La4B2N5 (C2/m), +0.8% uniaxial strain along [100]
functional: GGA-PBEsol
electronic DOS in a window of about ±0.4 eV centered on the Fermi energy: 0.142 states/eV per atom
strain-induced change in total energy: 0.636 meV/atom
σ (uniaxial, tension positive): 1.775 GPa

CdGeAs2 (Pmm2, no. 25)
functional: GGA-PBEsol
electronic DOS in a window of about ±0.4 eV centered on the Fermi energy: 0.231 states/eV per atom
energy relative to the ordered I-42d structure: 62.70 meV/atom

Mo (I4/mmm, no. 139)
functional: PW91
electronic DOS in a window of about ±0.4 eV centered on the Fermi energy: 0.939 states/eV per atom

SnPbSi2Ge4 (Pm, no. 6)
functional: r²SCAN
electronic DOS in a window of about ±0.4 eV centered on the Fermi energy: 0.065 states/eV per atom

Zr2Sn3Se10 (C2/m, no. 12), (100) plane strained biaxially by +3%, remaining dimensions unchanged
functional: PBE+D3(BJ)
electronic DOS in a window of about ±0.4 eV centered on the Fermi energy: 0.266 states/eV per atom
strain-induced change in total energy: 14.71 meV/atom
avg. in-plane stress (+ = tension): 2.943 GPa

Fe9PtPd2 (P4/mmm), +1% biaxial strain in the (001) plane
functional: GGA-PBEsol
electronic DOS in a window of about ±0.4 eV centered on the Fermi energy: 1.136 states/eV per atom
spin polarization around the Fermi energy: -46.46 %
largest on-site spin moment: 2.684 Bohr magnetons
strain-induced change in total energy: 0.392 meV/atom
avg. in-plane stress (+ = tension): 0.414 GPa

Hf2ZrNbO8 (Pmm2, no. 25), (010) biaxial strain, ε = +2.4%
functional: GGA-PBE
remark: doubtful
electronic DOS in a window of about ±0.4 eV centered on the Fermi energy: 0.255 states/eV per atom

Sc5Al2As7 (C2/m, no. 12)
functional: GGA-PBEsol
electronic DOS in a window of about ±0.4 eV centered on the Fermi energy: 0.203 states/eV per atom

HfWSiGe (Pmmm, no. 47)
functional: GGA-PBE
electronic DOS in a window of about ±0.4 eV centered on the Fermi energy: 0.528 states/eV per atom
polycrystalline shear modulus in the Voigt-Reuss-Hill approximation: 69.92 GPa
modulus of elasticity (Hill average): 182.9 GPa
maximum zone-centre vibrational frequency of the computational cell: 319.4 1/cm
ν_H: 0.308
speed of sound (longitudinal, polycrystalline): 4.663 km/s

Nb2WCrN4 (Amm2)
functional: LAK
electronic DOS in a window of about ±0.4 eV centered on the Fermi energy: 0.192 states/eV per atom
spin polarization around the Fermi energy: 63.51 %
largest on-site spin moment: 2.396 Bohr magnetons

Nb2W2Se5Te3 (P3m1, no. 156)
functional: rev-vdW-DF2
electronic DOS in a window of about ±0.4 eV centered on the Fermi energy: 0.428 states/eV per atom

Sn4Pb4C5Ge3 (P3m1, no. 156)
functional: rev-vdW-DF2
electronic DOS in a window of about ±0.4 eV centered on the Fermi energy: 0.311 states/eV per atom

WTi3O8 (C2/m, no. 12), (010) plane strained biaxially by +2.25%, remaining dimensions unchanged
functional: DFT-LDA
electronic DOS in a window of about ±0.4 eV centered on the Fermi energy: 0.479 states/eV per atom
largest on-site spin moment: 0.000 Bohr magnetons

Cu2AsCl (P-6m2, no. 187)
functional: r2SCAN+D3(BJ)
electronic DOS in a window of about ±0.4 eV centered on the Fermi energy: 0.268 states/eV per atom

WTiO4 (Pmmm, no. 47), (100) biaxial strain, ε = +1.5%
functional: GGA-PBEsol
electronic DOS in a window of about ±0.4 eV centered on the Fermi energy: 0.429 states/eV per atom
strain-induced change in total energy: 6.032 meV/atom
avg. in-plane stress (+ = tension): 6.135 GPa

Sn5Ge5Si2 (Cm, no. 8), shear strain of +5.4% between the [100] and [010] directions
functional: GGA-PBE
electronic DOS in a window of about ±0.4 eV centered on the Fermi energy: 0.119 states/eV per atom
strain-induced change in total energy: 9.254 meV/atom
shearing stress: 1.971 GPa

TaNbN2 (P-62m, no. 189)
functional: LDA (VWN)
electronic DOS in a window of about ±0.4 eV centered on the Fermi energy: 0.096 states/eV per atom

AgMnF3 (Pm-3m, no. 221)
functional: GGA-PBEsol
remark: not the ground state; doubtful
electronic DOS in a window of about ±0.4 eV centered on the Fermi energy: 0.276 states/eV per atom

TaTi3S8 (P-3m1, no. 164), lattice fixed to that of TaTi3Se8
functional: DFT-LDA
electronic DOS in a window of about ±0.4 eV centered on the Fermi energy: 0.307 states/eV per atom

RuNi3Si8 (Cmmm, no. 65)
functional: GGA-PBE
electronic DOS in a window of about ±0.4 eV centered on the Fermi energy: 0.233 states/eV per atom

Zr3VN4 (Pm-3m, no. 221)
functional: GGA-PBE
electronic DOS in a window of about ±0.4 eV centered on the Fermi energy: 0.285 states/eV per atom
largest on-site spin moment: 1.675 Bohr magnetons

CsSb2Se6 (Fd-3m, no. 227), under 4.5 GPa
functional: r²SCAN
electronic DOS in a window of about ±0.4 eV centered on the Fermi energy: 0.409 states/eV per atom

PbSi2S (Cm, no. 8), under 4.5 GPa
functional: GGA-PBE
remark: doubtful
electronic DOS in a window of about ±0.4 eV centered on the Fermi energy: 0.307 states/eV per atom

NbWTi2O8 (Cm)
functional: GGA-PBEsol
electronic DOS in a window of about ±0.4 eV centered on the Fermi energy: 0.169 states/eV per atom

TiVW2N2 (C222_1, no. 20)
functional: r²SCAN
electronic DOS in a window of about ±0.4 eV centered on the Fermi energy: 0.407 states/eV per atom
energy relative to the ordered Imm2 structure: -3.686 meV/atom

MnFePtNi (Pmm2, no. 25), (001) plane strained biaxially by -1.5%, remaining dimensions unchanged
functional: DFT-LDA
electronic DOS in a window of about ±0.4 eV centered on the Fermi energy: 1.103 states/eV per atom
largest on-site spin moment: 3.198 Bohr magnetons

HfZrNb2O8 (Pmm2, no. 25)
functional: GGA-PBEsol
remark: doubtful
electronic DOS in a window of about ±0.4 eV centered on the Fermi energy: 0.609 states/eV per atom

MnSe2 (Pa-3, no. 205), (001) biaxial strain, ε = +3%
functional: DFT-LDA
remark: not the ground state
electronic DOS in a window of about ±0.4 eV centered on the Fermi energy: 0.916 states/eV per atom
spin polarization around the Fermi energy: -75.42 %
largest on-site spin moment: 1.294 Bohr magnetons
experiment: unstrained MnSe2 (cubic, Pa-3): ordered moment 5 μB (for Mn, 4.2 K)

TaNbW2As8 (Cm, no. 8)
functional: GGA-PBEsol
electronic DOS in a window of about ±0.4 eV centered on the Fermi energy: 0.336 states/eV per atom

Y2CuGa8 (P4/mmm, no. 123), +0.5% axial strain in the [100] direction
functional: DFT-LDA
electronic DOS in a window of about ±0.4 eV centered on the Fermi energy: 0.371 states/eV per atom

VTa2NbS8 (Pmmm, no. 47), (001) plane strained biaxially by -3%, remaining dimensions unchanged
functional: RPBE
electronic DOS in a window of about ±0.4 eV centered on the Fermi energy: 0.524 states/eV per atom
spin polarization around the Fermi energy: 13.06 %
largest on-site spin moment: 0.816 Bohr magnetons

V2GaO4 (Fd-3m, no. 227), (110) biaxial strain, ε = +1%
functional: DFT-LDA
electronic DOS in a window of about ±0.4 eV centered on the Fermi energy: 0.672 states/eV per atom
strain-induced change in total energy: 1.574 meV/atom
avg. in-plane stress (+ = tension): 2.783 GPa